crystal & space group & system & method & remark & result & measured \\
\hline
antifluorite Li2S & Fm-3m & (110) surface, 8.1 Å film & HSE06 & - & E$_{vac}$ − E$_{CBM}$ 1.57 eV & - \\
hexagonal TiO & P$\bar{6}$m2 & (11$\bar{2}$0) slab, 8.4 Å thick layer & LDA & doubtful: it includes the strain energy of another functional's geometry & surface energy γ 2.84 J m⁻² & - \\
hexagonal SiC & P6$_3$/mmc & (10$\bar{1}$0) slab, 7.4 Å thick layer & PBEsol & - & vacuum work function 6.08 eV & SiC (4H, P63mc): work function = 4.5 eV \\
rhombohedral AuInSe$_2$ & R3m & (11$\bar{2}$0) slab, 8.6 Å thick layer & PBEsol & - & calculated minimum direct band gap 1.136 eV & - \\
GeBi4Te7 & P-3m1 & neutral Ge interstitial, 36-atom cell & r2SCAN & doubtful: the moment doesn't fit the electron count, so bands are partly filled on this k-mesh & cell spin magnetic moment 0.862 μB; highest spin magnetic moment among all atomic sites 0.079 μB & - \\
zinc-blende ZnO & - & nitrogen replacing oxygen, 6.25% N-doped & WC & - & calculated largest gap near E$_F$ 0.493 eV; calculated highest occupied to lowest unoccupied eigenvalue gap 0.000 eV & undoped ZnO (zinc blende, F-43m): band gap = 3.27 eV \\
monoclinic InSc$_3$Al$_2$N$_6$ & Cm & - & PBE & - & crystal density 4.041 g/cm3; mean distance to the closest neighbouring atom 1.990 Å; cell parameter a 12.05 Å; b-axis lattice constant 3.408 Å; cell parameter along the c axis 7.910 Å; angle β between the conventional lattice vectors a and c 101.3 ° & - \\
Bi3FeNi2S8 & R-3m & - & PET-OMat-S (machine-learned potential) & - & mean atomic volume 21.3 Å^3/atom & - \\
orthorhombic Mg$_3$NP & Pnma & (1 0 0) slab, 11.8 Å thick layer & LDA & - & E$_{vac}$ − E$_{CBM}$ 2.01 eV & - \\
chalcopyrite AgAlS$_2$ & - & (1 1 0) slab, 4.0 Å thick layer & PW91 & - & ionisation energy 6.46 eV & - \\
PbSb2Te4 & - & sheet & MS2 & - & E$_{vac}$ − E$_{CBM}$ 4.27 eV & - \\
diamond (C) & - & (1 1 0) slab, 5.1 Å slab, dangling bonds saturated with H & PBE & - & E$_{vac}$ − E$_{CBM}$ 1.15 eV & - \\
α-cristobalite SiO$_2$ & - & (1 0 0) slab, 5.0 Å thick layer & HSE06@PBE & - & ionisation energy 9.92 eV & SiO2 (amorphous): ionisation energy = 9.4 eV \\
rhombohedral Ti$_2$O$_3$ & R$\bar{3}$c & (0001) slab, 6.9 Å thick layer & PBEsol+D3(BJ) & - & surface energy γ 2.43 J m⁻² & - \\
ferroelectric LiNbO3 & R3c & (11-20) surface, 7.7 Å film & WC & - & E$_{vac}$ − E$_{CBM}$ 4.26 eV & LiNbO3 (R3c): electron affinity = 1.5 eV \\
V3S4 & P63/m & (0001) surface, 8.0 Å film & rev-vdW-DF2 & doubtful: it includes the strain energy of another functional's geometry & surface energy γ 1.17 J m⁻² & - \\
Lu2Si2O7 & C2/m & (110) surface, 5.3 Å film & MACE-MPA-0+D3(BJ) (machine-learned potential) & - & surface energy γ 1.42 J m⁻² & - \\
rhombohedral ScZnInO$_4$ & R3m & - & PBE & - & calculated largest gap near E$_F$ 1.972 eV; calculated highest occupied to lowest unoccupied eigenvalue gap 1.972 eV & - \\
CoNi2B3 & C2/m & - & PET-OMat-S (machine-learned potential) & - & formation energy -0.27 eV per atom & - \\
rock-salt RbF & - & (0 0 1) slab, 5.7 Å thick layer & PBE+D3(BJ) & - & ionisation energy 5.62 eV & - \\
Y2ScNbO7 & Cm & - & MACE-MPA-0 (machine-learned potential) & - & formation energy -3.42 eV per atom & - \\
ilmenite-type ZnSnO$_3$ & - & - & PBE+D3(BJ) & - & formation energy -1.62 eV per atom & - \\
rhombohedral Pb$_3$CdS$_4$ & R$\bar{3}$m & (11$\bar{2}$0) slab, 10.2 Å thick layer & PBE & - & ionisation energy 4.68 eV & - \\
hexagonal InGa$_2$N$_3$ & P6$_3$mc & tin replacing gallium (site 2 of 2), substituted fraction x = 1/12 & SevenNet-l3i5+D3(BJ) (machine-learned potential) & - & energy of substitution 1.42 eV & - \\
rhombohedral CdZnTe$_2$ & R3m & (11$\bar{2}$0) slab, 6.8 Å thick layer & PBE & - & surface energy γ 0.22 J m⁻² & - \\
trigonal CdZnSe$_2$ & P3m1 & (11$\bar{2}$0) slab, 8.3 Å thick layer & PBE & doubtful: it includes the strain energy of another functional's geometry & surface energy γ 0.20 J m⁻² & - \\
FeCl2 & R-3m & sheet, 2 layers & rev-vdW-DF2 & - & cleavage energy 0.24 J m⁻² & - \\
tetragonal Zr$_2$N & P4$_2$/mnm & (0 0 1) slab, 8.2 Å thick layer & PBEsol & - & mean density of states in a window of roughly ±0.2 eV centred on E$_F$ 0.873 states/eV per atom & - \\
monoclinic La$_2$SO$_6$ & C2/c & (0 0 1) slab, 16.1 Å thick layer & PBE & - & surface energy γ 0.68 J m⁻² & - \\
Zn2PBr & R3m & sheet, 4 layers & PBE+D3(BJ) & doubtful & vacuum work function 4.08 eV & - \\
rhombohedral La$_3$LuO$_6$ & R$\bar{3}$ & - & MACE-MPA-0 (machine-learned potential) & - & mean atomic volume 17.3 Å^3/atom & - \\
trigonal VSe$_2$ & P$\bar{3}$m1 & - & PBE+D3(BJ) & not the ground state & mean atomic volume 18.8 Å^3/atom & - \\